Simulation summary

With MACE-MPA-0 (machine-learned potential), we obtain for Cu4PtAl3 (space group P2/m, #10) (remark: doubtful: it relaxed to a cell whose proportions differ from the given one's by over 8%) a B_0 of 135 GPa.

Calculations on WMoRu2 (space group P4/mmm) with SevenNet-l3i5 (machine-learned potential) yield a B_0 of 271 GPa.

Calculations on Sn3SeTe2 (space group P-3m1, #164) with rev-vdW-DF2 (remark: doubtful: differences from other cells or methods may come from unequal k-meshes, smearings or other settings) yield a B_0 of 45 GPa.

Calculations on CuCoIrTi (space group F-43m, #216) (on the lattice of TiIrCoAl) with DFT (PBEsol) yield a B_0 of 188 GPa.

With r2SCAN+D3(BJ), we obtain for carbon dioxide (space group P4_2/mnm, #136) a B_0 of 9 GPa. Measurements on CO2 (I, Pa-3) find a bulk modulus of 6.1 GPa.

With r2SCAN meta-GGA, we obtain for zinc-blende CdTe (space group F-43m) a B_0 of 41 GPa. Measurements on CdTe (F-43m) find a bulk modulus of 42 GPa (zincblende).

With DFT (PBEsol), we obtain for HgIrSe4 (space group P2/m, #10) a B_0 of 50 GPa.

With PET-OMat-S (machine-learned potential), we obtain for Zn2SbV3O8 (space group R-3m, #166) (remark: not the ground state) a B_0 of 139 GPa.

With r2SCAN meta-GGA, we obtain for Ga4Mn2Sc (space group I4/mmm, #139) a B_0 of 74 GPa.

With r2SCAN meta-GGA, we obtain for LaYBi2 (space group P4/mmm) a B_0 of 54 GPa.

With PET-OMat-S (machine-learned potential), we obtain for lead(II) oxide (space group Fm-3m, #225) (on the lattice of BaO) a B_0 of 36 GPa. In experiments on unstrained PbO (massicot (β-PbO), Pbcm), the bulk modulus is 23 GPa (298 K, isothermal).

Calculations on cesium nitrite (space group P3_121, #152) with r2SCAN meta-GGA yield a B_0 of 19 GPa.

Calculations on ZrTiC2 (space group P-3m1) with r2SCAN meta-GGA yield a B_0 of 241 GPa.

With r2SCAN meta-GGA, we obtain for Ga3Ni2Mn (space group P4/mmm, #123) (remark: not the ground state) a B_0 of 135 GPa.

Calculations on GaIn6P7 (space group R3, #146) with MACE-MPA-0 (machine-learned potential) yield a B_0 of 70 GPa.

Calculations on RhLi4O4 (space group I4/m, #87) with r2SCAN meta-GGA yield a B_0 of 69 GPa.

With PET-OMAD-S (machine-learned potential), we obtain for Hg2MgTe3 (space group P-3m1, #164) a B_0 of 48 GPa.

Calculations on Mo3Ta4 (space group I4mm, #107) with PET-OMAD-S (machine-learned potential) yield a B_0 of 210 GPa.

With DFT (PBEsol), we obtain for CdNb5 (space group Cmmm, #65) a B_0 of 167 GPa.

Calculations on Mn4Co3Fe (space group P4/mmm) with PET-OMat-S (machine-learned potential) yield a B_0 of 169 GPa.

Calculations on Sc3SnN2 (space group P63/mmc) with HISS yield a B_0 of 150 GPa.

Calculations on CuSr2Sb (space group Fm-3m, #225) with PET-OMat-S (machine-learned potential) yield a B_0 of 33 GPa.

With PET-OMAD-S (machine-learned potential), we obtain for PtSnSr2O6 (space group Fm-3m, #225) a B_0 of 162 GPa.

With MACE-MPA-0 (machine-learned potential), we obtain for Cu5PtCo (space group R3m, #160) a B_0 of 154 GPa.